Simulation summary

compound, space group, case, theory, remark, result
the bcc Mo(110) / CsCl-type NiAl(110) junction, -, "listed from the bottom up, matched at 6:4 surface cells, strained by up to 2.5%, each crystal's close-packed rows turned from the last one's by 16°", r2SCAN, an idealized interface, net Bader charge per area of the lower Mo -0.6 e/nm²; net Bader charge per area of the upper NiAl 0.6 e/nm²
interstitial N2 in amorphous In-Zn-O (In:Zn = 2:1), -, "at a site beside a void where it rests at charge 0 as an N2 molecule, with N bonded to Zn at 2.35 Å, and N bonded to Zn at 2.23 Å, Fermi level at the conduction band minimum, against N2 gas", HISS, a learned potential made the glass; not checked against measurements; without dispersion; one site in one model, formation energy (charge 0) 1.42 eV
hydrogen interstitial (H_i) in amorphous Ga-Zn oxide with Ga:Zn = 2:1, -, model 2 (168 atoms/cell), HSE06 (relaxed in HSE06) + transition-state theory with r2SCAN prefactors, "a learned potential made the glass; the activation energy is too high, to judge by measurements", "log10 of the defect's diffusivity in cm²/s (at 100 °C, Fermi level at the conduction band minimum, with trapping at charge -1) -18.1; log10 of the defect's diffusivity in cm²/s (at 200 °C, Fermi level at the conduction band minimum, with trapping at charge -1) -14.5; log10 of the defect's diffusivity in cm²/s (at 300 °C, Fermi level at the conduction band minimum, with trapping at charge -1) -12.2; log10 of the defect's diffusivity in cm²/s (at 400 °C, Fermi level at the conduction band minimum, with trapping at charge -1) -10.6"
C2H6* → 2 CH3* on Al/Ir-terminated IrAl(110), -, -, rev-vdW-DF2, not checked against measurements, reaction energy (each species adsorbed separately) 0.34 eV
aqueous half-reaction [Co(C6H5O7)(H2O)3] + e⁻ ⇌ [Co(C6H5O7)(H2O)3]⁻, -, "ligand, in any protonation state: citrate", LC-ωPBE-D3(BJ)/SMD//B3LYP-D4 with no outer waters and a literature proton hydration energy, the same calculation in ωB97M-V/SMD missed its lab check; the method's mean absolute error on like measurements is 0.44 V, standard reduction potential vs SHE 1.24 V
reaction Ti(CH3CH(CH3)O)4(g) + 3 SiH3Cl(g) → TiSi2(s) + SiHCl3(g) + 4 CH3C(CH3)O(g) + 6 H2(g), -, -, rev-vdW-DF2, "this method missed its lab check, putting depositions too far uphill", electronic reaction energy 5.00 eV; reaction free energy with each gas at 1 bar (200 °C) -0.38 eV; reaction free energy with each gas at 1 bar (300 °C) -1.33 eV; reaction free energy with each gas at 1 bar (400 °C) -2.28 eV
tetragonal tantalum monoarsenide, "I4_1md, no. 109", "self-supporting film (orientation (001), thickness 1.17 nm), asymmetric slab of 8 atomic layers, Ta-terminated top surface", PBEsol on rescaled r2SCAN geometries, a lower magnetic state may have been missed, largest atomic magnetic moment 0.51 μB; lowest atomic magnetic moment (negative if opposed to the largest) 0.00 μB; net sum of the atomic magnetic moments (per 8-atom cell) 0.53 μB
ZB gallium(III) arsenide, -, "boron at an interstitial site (B_i), charge state +1, free-carrier scattering neglected, defect concentration 1 × 10²⁰ cm⁻³, T = 300 K, RTA", PBEsol (partly with r2SCAN force constants) + T-matrix and Boltzmann transport, "the same calculation in r2SCAN missed its lab check on dopants that give free carriers; the defect's scattering is probably a little low; from a small supercell, whose images affect the defect strongly", phonon frequency (below which 50% of the heat is carried) 1.1 THz; phonon mean free path (below which 50% of the heat is carried) 350 nm